Computed values

At the HSE06+D3 level, hcp Ar [P63/mmc] (remark: doubtful) shows a mh* (harmonic average over directions) of 3.769 m_0.
According to DFT-PBEsol, O4 S3 Y4 [Amm2] (external pressure of 1.5 GPa) has a mh* (harmonic average over directions) of 0.880 m_0.
At the hybrid DFT (HSE06) level, Ba2 O3 Zn1 [Immm] (under uniaxial strain of -1% in the [100] direction) (remark: doubtful) shows a mh* (harmonic average over directions) of 1.550 m_0.
According to DFT (r2SCAN), BaSrCl4 [P4/mmm] (+2.4% biaxial strain in the (110) plane, other dimensions held) has a mh* (harmonic average over directions) of 1.190 m_0, a strain energy Es of 8.108 meV per atom and an average in-plane stress (tensile positive) of 1.822 GPa.
At the DFT (r2SCAN) level, Ga1 La3 O9 Y2 [P3m1] (remark: doubtful) shows a mh* (harmonic average over directions) of 7.560 m_0.
At the DFT-PBEsol level, ordered In₀.₆₂₅Ga₀.₃₇₅Se [Pm] (at the lattice parameters of In₅Ga₃S₈) (remark: doubtful) shows a mh* (harmonic average over directions) of 0.625 m_0.
At the DFT (r2SCAN) level, Zn4Cd6SeSTe8 [P1] (-0.5% biaxial strain in the (001) plane) shows a mh* (harmonic average over directions) of 0.233 m_0, a strain energy Es of 0.391 meV per atom and an average in-plane stress (tensile positive) of -0.320 GPa.
At the DFT (LDA) level, KInI3 [R3] (remark: doubtful: the gap is so narrow that the bands may be inverted) shows a mh* (harmonic average over directions) of 0.680 m_0.
According to DFT-PBEsol, Br5 S1 Ta1 Tl2 [I4mm] (remark: doubtful) has a mh* (harmonic average over directions) of 1.244 m_0.
At the DFT (r2SCAN) level, CuC2N3 [Pnma] (+2% biaxial strain in the (001) plane, other dimensions held) (remark: doubtful) shows a mh* (harmonic average over directions) of 1.125 m_0.
At the SCAN level, Ga2 Se7 Si2 [C2/m] (remark: doubtful: the gap is so narrow that the bands may be inverted) shows a mh* (harmonic average over directions) of 0.880 m_0.
According to hybrid DFT (HSE06), C₂H₈MnN₂O₄Te₂ [P2₁/c] (external pressure of 8 GPa) (remark: doubtful) has a mh* (harmonic average over directions) of 0.743 m_0.